First-principles data

According to r2SCAN, tetragonal LuZr$_2$N$_3$ (I4/mmm, no. 139) has a resistivity at 300 K of 19.5 μΩ cm.
According to r2SCAN, BaCaCu (P4/nmm) has a resistivity at 300 K of 45.0 μΩ cm.
According to PBEsol, orthorhombic AgAl$_3$ (Pmmn, no. 59) has a resistivity at 300 K of 5.1 μΩ cm.
At the r2SCAN level, SrMgZn2 (R-3m) (on the lattice of SrMgCu2) shows a resistivity at 300 K of 17.4 μΩ cm.
According to PBEsol, hexagonal AlZrSiN (P6$_3$mc, no. 186) (keeping the AlTiSiN lattice) has a resistivity at 300 K of 43.4 μΩ cm.
According to PBEsol, HfMgAl2 (P4/mmm) (on the lattice of HfZnAl2) has a resistivity at 300 K of 5.5 μΩ cm.
According to PBEsol, RuCuAl2 (Cmmm) has a resistivity at 300 K of 12.7 μΩ cm.
According to PBEsol, tetragonal Y$_2$SnN$_2$ (I4/mmm, no. 139) has a resistivity at 300 K of 17.0 μΩ cm.
At the PBEsol level, HfZrCN (R3m) shows a resistivity at 300 K of 11.0 μΩ cm.
According to PBEsol, Sr2Ir2GaSi (P4mm) (on the lattice of Sr2Ir2GaGe) has a resistivity at 300 K of 29.2 μΩ cm.
According to r2SCAN, PdRh2Zn (I-4m2) has a resistivity at 300 K of 32.4 μΩ cm.
At the PBEsol level, rhombohedral InY$_4$Zn$_2$Al (R$\bar{3}$m, no. 166) shows a resistivity at 300 K of 54.9 μΩ cm.